compound	space group	system	method	remark	result
Ag2CuAsO4	P1	As on Cu's site, in the growth that favours it most	r2SCAN with HSE06 band edges	further charges may be stable	defect formation enthalpy with the Fermi energy at midgap 1.56 eV
WMoS4	P-3m1	S_Mo center, in the growth that favours it most	r2SCAN+rVV10 with HSE06 band edges	further charges may be stable	formation energy at the VBM for charge state 0 3.44 eV; formation energy at the VBM for charge state -1 4.14 eV; formation energy at the VBM for charge state -2 5.10 eV
Ti2PtAuAl2(10-10) slab	P-6m2	AuAl-terminated, with 2 Ti beneath and, on the other side, PtAl-terminated, with 2 Ti beneath	DFT-r2SCAN	-	average surface energy 2.11 J m-2; average isotropic surface stress (positive = tensile) 4.1 N/m
beta-gallium(II) selenide	P63/mmc	hole self-trapping	r2SCAN+rVV10	no self-trapped carrier was found	polaron stabilization energy 0.00 eV
Cu2CdGeTe2Se2(010) slab	Fmm2	Te-terminated, with 2 Cu beneath	r2SCAN+rVV10	-	work function 5.37 eV
CdBe2Se3	Fdd2	Fe_Cd center	DFT-HSE06	-	(1+/0) level relative to the valence band maximum 0.20 eV; (1+/0) level's depth below the conduction band minimum 3.14 eV; (0/1-) level relative to the valence band maximum 2.76 eV; (0/1-) level's depth below the conduction band minimum 0.58 eV
RuP3(100) slab	P-1	P-terminated, with 2 P beneath	DFT-r2SCAN	-	isotropic part of the surface stress tensor (positive for tension) 0.4 N/m
rhombohedral samarium oxyfluoride	-	Vac_O center	DFT-HSE06	further charges may be stable; 4f levels left out	(2+/1+) level relative to the valence band maximum 4.02 eV; (2+/1+) level's depth below the conduction band minimum 2.22 eV; (1+/0) level relative to the valence band maximum 4.56 eV; (1+/0) level's depth below the conduction band minimum 1.68 eV; (0/1-) level relative to the valence band maximum 5.62 eV; (0/1-) level's depth below the conduction band minimum 0.62 eV
EuFe4P12	Im-3	(211) surface, ending in P over EuFe (out of EuFe2) and P	DFT-r2SCAN	-	work function 4.24 eV
CsGaSe3	P21/c	Sb_Se center, site 4e at 0.05 0.68 0.86	r2SCAN+rVV10 with HSE06 band edges	further charges may be stable	PL band width W(300 K) for electron capture by the 0 state 0.55 eV
Cu3NbSeS3(10-11) slab	R3m	terminated by half a layer of Cu, with Se beneath, from the bulk band edges	DFT-r2SCAN	-	ionization potential (IP) 4.75 eV
MnPd4	I4/m	(110) surface, ending in Pd over Pd, Pd and Mn	DFT-r2SCAN	-	work function 4.75 eV
2H-BaNiO3	P63/mmc	Ba vacancy, in the growth that favours it most	r2SCAN with HSE06 band edges	-	formation energy at the VBM for charge state +2 3.82 eV; formation energy at the VBM for charge state 0 5.43 eV; formation energy at the VBM for charge state -2 6.77 eV
Ga8SbAs7	F-43m	O on Sb's site	DFT-HSE06	further charges may be stable	(1+/1-) level relative to the valence band maximum 0.76 eV; (1+/1-) level's depth below the conduction band minimum 0.16 eV
ZrRuSi(0001) slab	P-62m	Ru3Si2-terminated, with Zr3Si beneath	DFT-r2SCAN	-	work function 4.92 eV
Ca2Ir2Ge	C2/c	(001) surface, ending in half a plane of Ge over Ca	DFT-r2SCAN	-	surface formation energy 1.28 J m-2